Simulation summary

| Formula | Symmetry | System | Method | Remark | Result |
|---|---|---|---|---|---|
| alpha-WC | - | Zr(W), sublattice concentration 1/18 | PBEsol | - | density of states within about 0.4 eV of the Fermi level 0.260 states/eV per atom |
| L12 TiPt3 | Pm-3m | Li substituting for Pt, 1 in 24 | HSE06 | - | density of states within about 0.4 eV of the Fermi level 0.477 states/eV per atom |
| CaLa2Bi9 | P4/mmm | neutral Bi(i), 24-atom simulation cell | r2SCAN | doubtful | density of states within about 0.4 eV of the Fermi level 0.443 states/eV per atom |
| Mo2Rh5Co | Amm2 | neutral Mo(Rh) (site 2 of 3), 32-atom simulation cell | HSE06 | - | density of states within about 0.4 eV of the Fermi level 0.443 states/eV per atom; spin polarisation near the Fermi level 6.71 %; net spin moment of the cell 8.171 μB; largest spin moment on one atom 2.242 μB |
| L12 NbRh3 | - | Pd(Rh), doped with 16.7% palladium | TM | - | density of states within about 0.4 eV of the Fermi level 0.635 states/eV per atom |
| AgCu2TiS4 | I-42m | Cl substituting for S, 1 in 16 | r2SCAN+rVV10+SOC | - | density of states within about 0.4 eV of the Fermi level 0.595 states/eV per atom |
| Ag5Se | P-62m | S(Se), sublattice concentration 1/6 | r2SCAN | - | density of states within about 0.4 eV of the Fermi level 0.208 states/eV per atom |
| SrScSb | I4/mmm | Hf(Sc), sublattice concentration 1/10 | optB86b-vdW | - | density of states within about 0.4 eV of the Fermi level 1.109 states/eV per atom |
| Pt5GeP | P4/mmm | - | r2SCAN+SOC | - | density of states within about 0.4 eV of the Fermi level 0.431 states/eV per atom |
| Y6Cu2ZnAg3 | I4mm | - | r2SCAN | - | density of states within about 0.4 eV of the Fermi level 0.692 states/eV per atom |
| IrGe4 | P3121 | Re(Ir), sublattice concentration 1/6 | PBEsol | - | density of states within about 0.4 eV of the Fermi level 0.325 states/eV per atom |
| AgAl | P3m1 | - | PBEsol | - | density of states within about 0.4 eV of the Fermi level 0.286 states/eV per atom |